Computed values

| compound | space group | functional | remark | highest-frequency Γ mode without LO–TO splitting [cm-1] |
|---|---|---|---|---|
| RhV | Pmma | SevenNet-l3i5 (machine-learned potential) | without LO-TO splitting | 218 |